Simulation summary

* tetragonal lead titanate [P4mm, No. 99]: GLLB-SC hole mass (harmonic mean over directions) 0.575 m_e
* Ga4As3P [Cm], -3% biaxial strain in the (001) plane, other dimensions held: LDA hole mass (harmonic mean over directions) 0.170 m_e, energy relative to the unstrained cell 24.06 meV/atom, mean in-plane stress, positive in tension -6.376 GPa
* InGa₅P₂As₄ [Pm, No. 6]: PBEsol hole mass (harmonic mean over directions) 0.097 m_e
* BaCdAsF [P4/nmm, No. 129], +3% uniaxial strain along [001]: rev-vdW-DF2 hole mass (harmonic mean over directions) 0.346 m_e, energy relative to the unstrained cell 2.703 meV/atom, uniaxial stress, positive in tension 1.224 GPa
* Ga2BP3 [Imm2]: WC hole mass (harmonic mean over directions) 0.235 m_e
* anatase-type tin dioxide, at 9 GPa: WC (remark: doubtful) hole mass (harmonic mean over directions) 4.088 m_e
* HgPbSeTe [R3m, No. 160]: LAK hole mass (harmonic mean over directions) 0.754 m_e
* Cd₂MgZnTe₄ [Aem2, No. 39]: PBE hole mass (harmonic mean over directions) 0.224 m_e, energy relative to the I-4 order 2.560 meV/atom
* GeSn₂N₄ [P2₁/m, No. 11], +2% uniaxial strain along [001], other dimensions held: PBEsol (remark: doubtful) hole mass (harmonic mean over directions) 3.883 m_e
* barium oxide [P4/nmm, No. 129]: optB88-vdW hole mass (harmonic mean over directions) 1.691 m_e
* Li2Be2SiS [P4mm]: LDA hole mass (harmonic mean over directions) 0.564 m_e
* Mg₂GeZn₂O₅ [R3m, No. 160], on the lattice of Mg2CdZn2O5: PW91 hole mass (harmonic mean over directions) 3.944 m_e
* Mg₂ZnO₃ [P3̄m1, No. 164], +1% uniaxial strain along [0001]: mBJ hole mass (harmonic mean over directions) 1.387 m_e
* TlAsI₄ [Cmmm, No. 65]: PBEsol (remark: doubtful: the gap is so narrow that the bands may be inverted) hole mass (harmonic mean over directions) 0.264 m_e
* SnCdO₂ [P4mm, No. 99], on the lattice of SnZnO2: vdW-DF hole mass (harmonic mean over directions) 0.712 m_e
* ordered Sn₀.₁₂₅Si₀.₈₇₅C [Pm, No. 6]: revPBE hole mass (harmonic mean over directions) 0.666 m_e